formula & space group & functional & result \\
\hline
BaCeInBr6 & P-31c & r2SCAN+U & electrons per atom (filled shells, Ba 5p) 6.0; band centre from the valence band top (filled shells, Ba 5p) -12.45 eV; electrons per atom (filled shells, Ce 5d) 1.6; electrons per atom (filled shells, Ce 4f) 1.2; band centre from the valence band top (filled shells, Ce 4f) -0.12 eV; electrons per atom (filled shells, In 5s) 2.0 \\
Li2PbHgF8 & C2/m & DFT-r2SCAN & electrons per atom (filled shells, F 2p) 5.6; band centre from the valence band top (filled shells, F 2p) -2.53 eV \\
Rb$_{2}$SrUS$_{4}$ & P2/m & r2SCAN+rVV10 & electrons per atom (filled shells, Rb 4p) 6.0; band centre from the valence band top (filled shells, Rb 4p) -11.52 eV; electrons per atom (filled shells, U 6d) 2.3; electrons per atom (filled shells, U 5f) 2.9; band centre from the valence band top (filled shells, U 5f) -0.99 eV; electrons per atom (filled shells, S 3p) 4.9 \\
La$_{2}$Pd$_{3}$CuSb$_{4}$ & P-4m2 & DFT-r2SCAN & electrons per atom (filled shells, La 5d) 2.1; band centre from the Fermi level (filled shells, La 5d) -2.54 eV; electrons per atom (filled shells, La 4f) 0.2; band centre from the Fermi level (filled shells, La 4f) -1.67 eV; electrons per atom (filled shells, Pd 4d) 9.3; band centre from the Fermi level (filled shells, Pd 4d) -3.63 eV \\
Ni$_{2}$CuAl$_{2}$ & C2/c & DFT-r2SCAN & electrons per atom (filled shells, Ni 3d) 8.9; band centre from the Fermi level (filled shells, Ni 3d) -2.02 eV; electrons per atom (filled shells, Cu 3d) 9.7; band centre from the Fermi level (filled shells, Cu 3d) -3.71 eV; electrons per atom (filled shells, Al 3p) 2.5; band centre from the Fermi level (filled shells, Al 3p) -4.33 eV \\
Rb$_{2}$In$_{2}$Sb$_{2}$O & C2/m & r2SCAN+rVV10 & electrons per atom (filled shells, Sb 5s) 1.6; band centre from the valence band top (filled shells, Sb 5s) -8.39 eV; electrons per atom (filled shells, Sb 5p) 3.8; band centre from the valence band top (filled shells, Sb 5p) -1.64 eV; electrons per atom (filled shells, O 2p) 5.1; band centre from the valence band top (filled shells, O 2p) -2.91 eV \\
Y$_{5}$PdSb$_{2}$ & Pnma & r2SCAN+rVV10 & electrons per atom (filled shells, Sb 5p) 3.9; band centre from the Fermi level (filled shells, Sb 5p) -3.19 eV \\
Ag$_{2}$Au$_{9}$In & P4/mmm & DFT-r2SCAN & electrons per atom (filled shells, In 5p) 2.4; band centre from the Fermi level (filled shells, In 5p) -4.43 eV \\
BaMoFeP$_{2}$ & I-4m2 & DFT-r2SCAN & electrons per atom (filled shells, P 3p) 4.0; band centre from the Fermi level (filled shells, P 3p) -3.92 eV \\
Pu$_{3}$ICl$_{7}$ & P3m1 & r2SCAN+rVV10 & electrons per atom (filled shells, Pu 6d) 1.5; electrons per atom (filled shells, Pu 5f) 5.5; band centre from the Fermi level (filled shells, Pu 5f) -1.10 eV; electrons per atom (filled shells, I 5p) 5.1; band centre from the Fermi level (filled shells, I 5p) -4.07 eV; electrons per atom (filled shells, Cl 3p) 5.3 \\
FrF$_{4}$ & P2$_{1}$/c & DFT-r2SCAN & electrons per atom (filled shells, F 2p) 5.2; band centre from the valence band top (filled shells, F 2p) -2.03 eV \\
La$_{3}$RhSn & Pnma & DFT-r2SCAN & electrons per atom (filled shells, Sn 5s) 1.4; band centre from the Fermi level (filled shells, Sn 5s) -6.91 eV; electrons per atom (filled shells, Sn 5p) 3.0; band centre from the Fermi level (filled shells, Sn 5p) -1.49 eV \\
C$_{14}$H$_{8}$ClCrHgNO$_{3}$ & P2$_{1}$ & r2SCAN+rVV10 & electrons per atom (filled shells, Hg 5d) 9.8; band centre from the valence band top (filled shells, Hg 5d) -6.18 eV; electrons per atom (filled shells, C 2p) 2.7; band centre from the valence band top (filled shells, C 2p) -5.49 eV; electrons per atom (filled shells, O 2p) 4.5; band centre from the valence band top (filled shells, O 2p) -5.99 eV \\
ScAgAl & P-6m2 & DFT-r2SCAN & electrons per atom (filled shells, Sc 3d) 1.8; band centre from the Fermi level (filled shells, Sc 3d) -1.67 eV; electrons per atom (filled shells, Ag 4d) 9.7; band centre from the Fermi level (filled shells, Ag 4d) -5.44 eV; electrons per atom (filled shells, Al 3p) 2.7; band centre from the Fermi level (filled shells, Al 3p) -2.42 eV \\
V$_{6}$PtIn & Pm-3 & DFT-r2SCAN & electrons per atom (filled shells, In 5p) 2.8; band centre from the Fermi level (filled shells, In 5p) -3.03 eV \\
SrCaCuF$_{6}$ & C2/c & r2SCAN+U & electrons per atom (filled shells, Cu 3d) 9.1; band centre from the valence band top (filled shells, Cu 3d) -2.99 eV; electrons per atom (filled shells, F 2p) 5.8; band centre from the valence band top (filled shells, F 2p) -2.71 eV \\
Sc4Au2O & I4/mmm & DFT-r2SCAN & electrons per atom (filled shells, Sc 3d) 1.8; band centre from the Fermi level (filled shells, Sc 3d) -2.00 eV; electrons per atom (filled shells, Au 5d) 9.5; band centre from the Fermi level (filled shells, Au 5d) -5.13 eV; electrons per atom (filled shells, O 2p) 5.0; band centre from the Fermi level (filled shells, O 2p) -6.31 eV \\
Ba$_{2}$CeNiO$_{5}$ & Cmc2$_{1}$ & r2SCAN+U & electrons per atom (filled shells, Ba 5p) 5.9; band centre from the valence band top (filled shells, Ba 5p) -11.16 eV; electrons per atom (filled shells, Ce 5d) 1.6; band centre from the valence band top (filled shells, Ce 5d) -3.01 eV; electrons per atom (filled shells, Ce 4f) 0.9; band centre from the valence band top (filled shells, Ce 4f) -1.62 eV \\
C$_{30}$H$_{28}$F$_{4}$N$_{12}$O$_{6}$ & P-1 & r2SCAN+rVV10 & electrons per atom (filled shells, N 2p) 3.4; band centre from the valence band top (filled shells, N 2p) -4.37 eV; electrons per atom (filled shells, F 2p) 5.3; band centre from the valence band top (filled shells, F 2p) -5.68 eV \\
L21 ScCo$_{2}$Ga & - & DFT-r2SCAN & electrons per atom (filled shells, Ga 4p) 2.7; band centre from the Fermi level (filled shells, Ga 4p) -2.89 eV \\
PdPtSi & Pnma & DFT-r2SCAN & electrons per atom (filled shells, Pd 4d) 9.3; band centre from the Fermi level (filled shells, Pd 4d) -3.39 eV; electrons per atom (filled shells, Pt 5d) 9.0; band centre from the Fermi level (filled shells, Pt 5d) -4.52 eV; electrons per atom (filled shells, Si 3p) 2.8; band centre from the Fermi level (filled shells, Si 3p) -5.08 eV \\
K3Sb2(NO3)2F7 & C2/m & DFT-r2SCAN & electrons per atom (filled shells, K 3p) 6.0; band centre from the valence band top (filled shells, K 3p) -11.09 eV; electrons per atom (filled shells, Sb 5s) 1.6; band centre from the valence band top (filled shells, Sb 5s) -5.56 eV; electrons per atom (filled shells, Sb 5p) 1.2; band centre from the valence band top (filled shells, Sb 5p) -3.90 eV \\
La$_{3}$Ag$_{3}$Ga$_{8}$ & Immm & DFT-r2SCAN & electrons per atom (filled shells, La 5d) 2.2; band centre from the Fermi level (filled shells, La 5d) -2.68 eV; electrons per atom (filled shells, La 4f) 0.2; band centre from the Fermi level (filled shells, La 4f) -1.82 eV; electrons per atom (filled shells, Ag 4d) 9.7; band centre from the Fermi level (filled shells, Ag 4d) -5.16 eV \\
LaAc(AsO4)2 & I-4m2 & DFT-r2SCAN & electrons per atom (filled shells, O 2p) 4.9; band centre from the valence band top (filled shells, O 2p) -1.77 eV \\
La3Cu4Ga2 & C2/m & DFT-r2SCAN & electrons per atom (filled shells, La 5d) 2.3; band centre from the Fermi level (filled shells, La 5d) -2.15 eV; electrons per atom (filled shells, La 4f) 0.2; band centre from the Fermi level (filled shells, La 4f) -1.53 eV; electrons per atom (filled shells, Cu 3d) 9.7; band centre from the Fermi level (filled shells, Cu 3d) -3.14 eV \\
RbAgPuS$_{3}$ & Cmcm & r2SCAN+rVV10 & electrons per atom (filled shells, Rb 4p) 6.0; band centre from the valence band top (filled shells, Rb 4p) -10.62 eV; electrons per atom (filled shells, Ag 4d) 9.7; band centre from the valence band top (filled shells, Ag 4d) -4.02 eV; electrons per atom (filled shells, Pu 6d) 2.5; electrons per atom (filled shells, Pu 5f) 5.1 \\
ZrSnGe & Cmcm & DFT-r2SCAN & electrons per atom (filled shells, Zr 4d) 3.2; band centre from the Fermi level (filled shells, Zr 4d) -2.61 eV; electrons per atom (filled shells, Sn 5s) 1.3; band centre from the Fermi level (filled shells, Sn 5s) -8.24 eV; electrons per atom (filled shells, Sn 5p) 2.7; band centre from the Fermi level (filled shells, Sn 5p) -4.03 eV \\
C$_{12}$H$_{12}$CoN$_{10}$O$_{2}$ & Aea2 & r2SCAN+rVV10 & electrons per atom (filled shells, N 2p) 3.2; band centre from the valence band top (filled shells, N 2p) -4.67 eV; electrons per atom (filled shells, H 1s) 0.6; band centre from the valence band top (filled shells, H 1s) -7.05 eV \\
K$_{2}$Ba$_{2}$O$_{3}$ & C2/m & r2SCAN+rVV10 & electrons per atom (filled shells, K 3p) 6.0; band centre from the valence band top (filled shells, K 3p) -13.29 eV; electrons per atom (filled shells, Ba 5p) 5.9; band centre from the valence band top (filled shells, Ba 5p) -11.04 eV; electrons per atom (filled shells, O 2p) 5.4; band centre from the valence band top (filled shells, O 2p) -0.83 eV \\
SrHf15O31 & P1 & DFT-r2SCAN & electrons per atom (filled shells, Hf 5d) 1.7; band centre from the valence band top (filled shells, Hf 5d) -3.33 eV; electrons per atom (filled shells, O 2p) 4.9; band centre from the valence band top (filled shells, O 2p) -2.34 eV \\
Li2TlInCl6 & R-3 & r2SCAN+rVV10 & electrons per atom (filled shells, Tl 6s) 2.0; band centre from the valence band top (filled shells, Tl 6s) -2.62 eV; electrons per atom (filled shells, Tl 6p) 0.6; electrons per atom (filled shells, In 5s) 0.8; band centre from the valence band top (filled shells, In 5s) -6.14 eV; electrons per atom (filled shells, In 5p) 1.4 \\
C$_{3}$H$_{6}$N$_{4}$O$_{5}$ & P2$_{1}$/c & r2SCAN+rVV10 & electrons per atom (filled shells, C 2p) 2.7; band centre from the valence band top (filled shells, C 2p) -5.39 eV; electrons per atom (filled shells, H 1s) 0.7; band centre from the valence band top (filled shells, H 1s) -5.03 eV; electrons per atom (filled shells, O 2p) 4.4; band centre from the valence band top (filled shells, O 2p) -2.77 eV \\